When a (111)-oriented surface of MnFeCoNiB4 [Pmm2] is calculated with r2SCAN, the γ_surf is 1.99 J m⁻². We ran HSE06 on Cs2W3Mo3Se6 [P-6] (temperature: 300) and found that its c-axis lattice thermal conductivity at room temperature from the Boltzmann transport equation with HSE06 is 6.19 W m-1 K-1.